Calculated properties

| crystal | system | theory | remark | Arrhenius activation energy of the reaction from the adsorbed state at 250 °C [eV] | log10[k(250 °C)/s⁻¹] for the adsorbed precursor state reacting | log10(k_rev/s⁻¹) at 250 °C | log10 of the reaction probability at 250 °C |
|---|---|---|---|---|---|---|---|
| amorphous SiO2 film surface with an areal OH density of 4.1/nm² | reaction O-H* + SnCl4 → O-SnCl3* + HCl, 1.45 nm² cell, gas at 10 Pa | transition-state theory on HSE06-D3(BJ)//r2SCAN+rVV10 | r2SCAN+rVV10 missed its lab check on sticking probabilities; a lower path may exist; one patch of a glass that a learned potential made; the slab has a lower form | 0.73 | 4.7 | 10.9 | -4.6 |